Calculated properties

The (301) surface of Pd8Sn (space group I4/mmm) was studied in RPBE, where its RPBE E_ads(O2, molecular) equals -0.25 eV.
A (301)-oriented surface of tetragonal Cu8As (space group I4/mmm) was studied in RPBE, where its RPBE E_ads(O2, molecular) equals -0.36 eV.
The (111) surface of BaPd2Zn2 (space group Fddd) was studied in RPBE, where its RPBE E_ads(O2, molecular) equals -2.40 eV.
Within RPBE, the (112) surface of YRhIn5 (space group P4/mmm) is found to have a RPBE E_ads(O2, molecular) of -2.59 eV.
The (010) surface of NdAg6Zn6 (space group Immm) was studied in RPBE, where its RPBE E_ads(O2, molecular) equals -2.50 eV.
Within RPBE, a (001)-oriented surface of tetragonal ZrAgZn (space group P4/nmm) is found to have a RPBE E_ads(O2, molecular) of -0.25 eV.
Within RPBE, a (114)-oriented surface of ZrAl3-type MnPd3 is found to have a RPBE E_ads(O2, molecular) of -0.87 eV.
A (0001)-oriented surface of rhombohedral Fe2Ir3 (space group R-3m) was studied in RPBE, where its RPBE E_ads(O2, molecular) equals -0.46 eV.
A (001)-oriented surface of orthorhombic RhBi3 (space group Pnma) was studied in RPBE, where its RPBE E_ads(O2, molecular) equals -0.58 eV.
Within RPBE, a (221)-oriented surface of orthorhombic Pd3Ag5 (space group Cmmm) is found to have a RPBE E_ads(O2, molecular) of -0.31 eV.
Within RPBE, a (001)-oriented surface of tetragonal Hf2GeSb3 (space group P-4m2) is found to have a RPBE E_ads(O2, molecular) of -1.49 eV.